Computed values

We ran HSE06 on Cs6Tl3Ti3Br16Cl2 (Cm) (middle impurity pair) (remark: doubtful) and found that its calculated largest energy gap near the Fermi level is 2.630 eV.
When Te4O9 (R-3) is calculated with RS-DDH, the calculated largest energy gap near the Fermi level is 3.919 eV and the calculated HOMO-LUMO energy gap ΔE_HL is 3.919 eV.
When CdHg4As2I4 (P2_1) is calculated with HSE06, the calculated largest energy gap near the Fermi level is 1.522 eV and the calculated HOMO-LUMO energy gap ΔE_HL is 1.522 eV.
We ran HSE06 on a neutral Na monovacancy (VNa) (site 1 of 2) in Na2NiPbO4 (P2/m) (cell size N_atoms = 32) and found that its calculated largest energy gap near the Fermi level is 0.992 eV, its calculated HOMO-LUMO energy gap ΔE_HL is 0.000 eV, its total spin magnetic moment of the cell is 7 μB and its maximum site-projected spin moment is 1.740 μB.
Experimentally, Rh2S3 (Pbcn) has a band gap of 0.8 eV (orthorhombic, thermal gap). We ran DSH+SOC on Rh2S3 (Pbcn) and found that its calculated largest energy gap near the Fermi level is 1.080 eV and its calculated HOMO-LUMO energy gap ΔE_HL is 1.080 eV.
We ran HSE06 on a neutral P monovacancy (VP) (site 2 of 2) in In2PAs (Cc) (cell size N_atoms = 32) (remark: doubtful) and found that its calculated largest energy gap near the Fermi level is 0.614 eV.
When Si6CGe5 (C222) is calculated with HSE06, the calculated largest energy gap near the Fermi level is 0.633 eV and the calculated HOMO-LUMO energy gap ΔE_HL is 0.633 eV.
We ran r²SCAN on Ca6Ge2O (P2_1/c) and found that its calculated largest energy gap near the Fermi level is 0.585 eV and its calculated HOMO-LUMO energy gap ΔE_HL is 0.585 eV.
We ran HSE06 on Hf2PtNiSi2 (R3m) and found that its calculated largest energy gap near the Fermi level is 1.182 eV and its calculated HOMO-LUMO energy gap ΔE_HL is 1.182 eV.
When undoped I (Cmce) is measured, the band gap is 1.3 eV. We ran HSE06+D3(BJ) on a substitutional Te atom (TeI) (site 2 of 2) in I (iodine) (Cmcm) (site fraction 1/32) and found that its calculated largest energy gap near the Fermi level is 0.882 eV, its total spin magnetic moment of the cell is 1 μB and its maximum site-projected spin moment is 0.507 μB.
When a neutral Ga monovacancy (VGa) (5-fold site) in Sc3In3Ga2N8 (Cm) (cell size N_atoms = 48) is calculated with DSH (remark: doubtful: the moment doesn't fit the electron count, so bands are partly filled on this k-mesh), the calculated largest energy gap near the Fermi level is 1.829 eV, the calculated HOMO-LUMO energy gap ΔE_HL is 0.000 eV, the total spin magnetic moment of the cell is 2.5 μB and the maximum site-projected spin moment is 0.457 μB.
We ran r²SCAN on Rb substituting for Sr (Rb_Sr) in SrV2O5 (P2_1/m) (site fraction 1/4) and found that its calculated largest energy gap near the Fermi level is 2.142 eV and its calculated HOMO-LUMO energy gap ΔE_HL is 0.000 eV.